Formula & Theory & Remark & Result \\
\hline
CaSnO$_3$(001) (Pnma)/YFeO$_3$(001) (Pnma) heterojunction & r2SCAN+rVV10 with HSE06 band edges & - & valence band offset of CaSnO$_3$ with respect to YFeO$_3$ -1.25 eV; conduction band offset of CaSnO$_3$ with respect to YFeO$_3$ -0.675 eV \\
RbH(110) (Fm$\bar{3}$m)/InGa$_3$N$_4$(010) (Cm) [wurtzite (11-20)] heterojunction & r2SCAN+rVV10 with HSE06 band edges & - & valence band offset of RbH with respect to InGa$_3$N$_4$ -0.949 eV; conduction band offset of RbH with respect to InGa$_3$N$_4$ 0.765 eV \\
CaSnO$_3$(100) (Pnma)/CuGaSe$_2$(110) (I$\bar{4}$2d) heterojunction & r2SCAN+rVV10 with HSE06 band edges & - & valence band offset of CaSnO$_3$ with respect to CuGaSe$_2$ -3.18 eV; conduction band offset of CaSnO$_3$ with respect to CuGaSe$_2$ -0.340 eV \\
Al$_2$O$_3$(01$\bar{1}$2) (R$\bar{3}$c)/MgSiN$_2$(010) (Pna2$_1$) heterojunction & r2SCAN+rVV10 with HSE06 band edges & - & valence band offset of Al$_2$O$_3$ with respect to MgSiN$_2$ -1.90 eV; conduction band offset of Al$_2$O$_3$ with respect to MgSiN$_2$ 0.705 eV \\
P42/mnm ZnF2(110) on F-43m ZnS(110) & r2SCAN+rVV10 with HSE06 band edges & - & valence band offset of ZnF$_2$ with respect to ZnS -3.17 eV; conduction band offset of ZnF$_2$ with respect to ZnS -0.418 eV \\
LiBr(110) (Fm$\bar{3}$m)/AlN(11$\bar{2}$0) (P6$_3$mc) heterojunction & r2SCAN+rVV10 with HSE06 band edges & - & valence band offset of LiBr with respect to AlN -0.692 eV; conduction band offset of LiBr with respect to AlN -0.203 eV \\
CdS(110) (F$\bar{4}$3m)/RbDyO$_2$(0001) (R$\bar{3}$m) heterojunction & r2SCAN+rVV10 with HSE06 band edges & 4f levels left out & valence band offset of CdS with respect to RbDyO$_2$ -1.68 eV; conduction band offset of CdS with respect to RbDyO$_2$ -4.60 eV \\
Li$_3$Sb(110) (Fm$\bar{3}$m)/Mg$_2$Ge(110) (Fm$\bar{3}$m) heterojunction, fit 2 & r2SCAN+rVV10 with HSE06 band edges & - & valence band offset of Li$_3$Sb with respect to Mg$_2$Ge -0.143 eV; conduction band offset of Li$_3$Sb with respect to Mg$_2$Ge 0.465 eV \\
MgI$_2$(0001) (P$\bar{3}$m1)/CuI(110) (F$\bar{4}$3m) heterojunction & r2SCAN+rVV10 with HSE06 band edges & - & valence band offset of MgI$_2$ with respect to CuI -1.25 eV; conduction band offset of MgI$_2$ with respect to CuI 0.328 eV \\
Bi$_2$Se$_3$(0001) (R$\bar{3}$m)/InN(0001)A (P6$_3$mc) heterojunction & r2SCAN+rVV10 with HSE06 band edges & - & valence band offset of Bi$_2$Se$_3$ with respect to InN 0.938 eV; conduction band offset of Bi$_2$Se$_3$ with respect to InN 0.475 eV \\
Pr$_2$O$_2$Se(0001) (P$\bar{3}$m1)/Pr$_2$O$_3$(0001) (P$\bar{3}$m1) heterojunction & r2SCAN+rVV10 with HSE06 band edges & 4f levels left out & valence band offset of Pr$_2$O$_2$Se with respect to Pr$_2$O$_3$ 1.73 eV; conduction band offset of Pr$_2$O$_2$Se with respect to Pr$_2$O$_3$ -0.467 eV \\
Pm-3m LaAlO3(110) on F-43m CdTe(110) & r2SCAN+rVV10 with HSE06 band edges & - & valence band offset of LaAlO$_3$ with respect to CdTe -2.69 eV; conduction band offset of LaAlO$_3$ with respect to CdTe 0.890 eV \\
CsF(100) (Fm$\bar{3}$m)/InAs(110) (F$\bar{4}$3m) heterojunction, fit 2 & r2SCAN+rVV10 with HSE06 band edges & - & valence band offset of CsF with respect to InAs -4.03 eV; conduction band offset of CsF with respect to InAs 3.03 eV \\
NdNbO$_4$(010) (C2/c)/Si(110) (Fd$\bar{3}$m) heterojunction, fit 4 & r2SCAN+rVV10 with HSE06 band edges & 4f levels left out & valence band offset of NdNbO$_4$ with respect to Si -3.72 eV; conduction band offset of NdNbO$_4$ with respect to Si 0.353 eV \\
SrS(100) (Fm$\bar{3}$m)/MgSiAs$_2$(101) (I$\bar{4}$2d) heterojunction & r2SCAN+rVV10 with HSE06 band edges & - & valence band offset of SrS with respect to MgSiAs$_2$ -1.49 eV; conduction band offset of SrS with respect to MgSiAs$_2$ 0.171 eV \\
SrS(100) (Fm$\bar{3}$m)/Y$_3$Al$_5$O$_{12}$(100) (Ia$\bar{3}$d) heterojunction & r2SCAN+rVV10 with HSE06 band edges & - & valence band offset of SrS with respect to Y$_3$Al$_5$O$_{12}$ 2.24 eV; conduction band offset of SrS with respect to Y$_3$Al$_5$O$_{12}$ -0.590 eV \\